DFT results

At the AM05 level, Ba2SrPbTe2S2 (P2/m) (remark: doubtful: it includes the strain energy of another functional's geometry) shows a formation energy referenced to the P2/m phases of Ba2SrPbTe4 and Ba2SrPbS4 of 74.23 meV per atom.